Calculated properties

FeNiO2 in C2/m, -0.5% uniaxial strain along [010]; RPBE; magnetic moment per atom: 0.00 μ_B/atom
phenacite-type Ge<sub>3</sub>N<sub>4</sub>; DFT-PBEsol; cell parameter a: 8.057 angstrom; unit-cell edge length c: 3.085 angstrom; crystallographic density D<sub>x</sub>: 5.246 g cm⁻³; average nearest-neighbour interatomic distance: 1.837 angstrom; shortest Ge nearest-neighbor distance: 1.835 angstrom; vs experiment: a = 8.028, c = 3.077 Å (β); Ge3N4 (rhombohedral, R-3): density 5.25 g/cm³ (pycnometry)
VTaGe<sub>4</sub> in Pmc2<sub>1</sub>; DFT-PBE; D(E) averaged from about 0.4 eV below to about 0.4 eV above E<sub>F</sub>: 0.574 states/eV per atom
CuFePt<sub>3</sub>Ni<sub>3</sub> in P-4m2; PET-OMat-S (machine-learned potential); frequency of the lowest Γ-point optical mode (negative values denote imaginary frequencies): 87.09 cm⁻¹